Calculated properties

Crystal & Space group & System & Method & Remark & Result \\
\hline
amorphous MgSiO3 & - & reaction Si-O + H2 → Si-H + H-O of one molecule with one Si-O bond, at one 1.62 Å bond picked for a low product, with the attacked Si bonded to 4 O, and the leaving O to 1 Si and 2 Mg at angles of 91° and 170° to the bond & transition-state theory on r²SCAN+rVV10 & not checked against measurements; a learned potential made the glass; other bonds change too; the search is unsure in glasses with a metal; includes the molecule's move from another atom, where it may react more easily; no tunnelling or back reaction & base-10 logarithm of the unimolecular rate constant in s⁻¹ for reaction of the pre-reactive complex at 400 °C -1.5; base-10 logarithm of the unimolecular rate constant in s⁻¹ for reaction of the pre-reactive complex at 900 °C 4.6 \\
wet-etch step in which HF in water breaks the Y-O bond of the Y$_{2}$O$_{3}$ cluster model YCl$_{2}$(H$_{2}$O)-OY(OH)$_{2}$(H$_{2}$O) & - & 3 extra explicit H2O, [etchant] = 1 M, incoming ligand coordinates to the metal first & PBE0-D3(BJ)/SMD//B3LYP-D4 & this method missed its lab check; includes the metal's uptake of water; the metal may hold too few waters; forms with a further bridge, which can be much lower, were left out & G(intermediate) − G(separated reactants) at 25 °C (bond intact, new non-aqua ligand on the metal) -127.0 kJ mol⁻¹; G(TS2) − G(separated reactants) for the Y–O bond-breaking step at 25 °C -84.5 kJ mol⁻¹; G(product complex) − G(separated reactants) at 25 °C -100.0 kJ mol⁻¹ \\
interstitial O near the interface of monoclinic HfO2(001) on amorphous SiO2 & - & 0.1 Å into the amorphous SiO2 from interface 2, bonded to 2 Si at charge 0, bonded to 2 Si at charge -2 & HSE06 & one site in one model; the defect moves or rebonds away from this site & total spin magnetic moment (q = 0) 0.00 μB; shortest interatomic distance from the O atom to a bonded neighbour, Si, charge state 0 1.597 Å; intrinsic atomic orbital charge, O atom, q = 0 -0.90 e \\
low quartz (silica) & - & F$_\text{O}$–Hf$_\text{Si}$ pair, M$_{tot}$ = 0 μ_B at q = +1, M$_{tot}$ = 1 μ_B at q = 0, metastable state at q = 0 & HSE06 & it has rearranged away from the named sites; one charge is never the lowest (negative U); one vibration describes it poorly; from an extrapolated curve; such values missed their lab check & mean number of phonons emitted (Huang–Rhys factor) on relaxing in charge state 0 from the charge +1 geometry 100 \\
YAG (YAG) & Ia-3d & point defect Br$_\text{O}$ & G0W0 from r²SCAN + r²SCAN relaxation energies & the host's gap may be too narrow; the carriers probably lie mostly on the host's atoms; not converged with the cell's size; not checked against measurements & ε(2+/+) − E$_{v}$ 0.79 eV \\
amorphous Ga-Zn oxide (Ga:Zn = 1:1) & - & Ga atom (bonded to 6 O; to 5 O without the defect; 2.49 Å from the defect) at interstitial H (charge -1; as a hydroxyl; nearest metals Zn at 2.2 Å, Zn at 2.3 Å, Ga at 2.4 Å, Ga at 2.5 Å and Zn at 2.6 Å) & r2SCAN & not checked against measurements; a learned potential made the glass; metals trap two of the electrons; includes a lasting rearrangement of the glass; without the cell's charged background, about 0.2 eV higher per unit of positive charge; with the core hole its sign may differ & initial-state Ga 1s core-level binding energy shift relative to the Ga average in the defect-free film 0.03 eV; initial-state contribution to the Ga 1s binding energy shift, referenced to the same atom with no defect present 0.30 eV \\
4-atom Zn nanocluster on the hydroxylated α-Al$_{2}$O$_{3}$(0001) surface carrying 15.3 bridging OH per nm² & - & unreacted with the surface & rev-vdW-DF2 & the same calculation in r2SCAN+rVV10 missed its lab check; the flat form isn't level & energy difference between heaped or upright and flat-lying structures (former minus latter) -0.31 eV \\
gas-phase dissociative ionization e⁻ + ZnMe2(OMe2) → ZnMe2 + Me2O⁺ + 2 e⁻ & - & - & CCSD(T)//ωB97X-D3(BJ) & not checked against measurements & 0 K thermochemical limit for the reaction 10.25 eV \\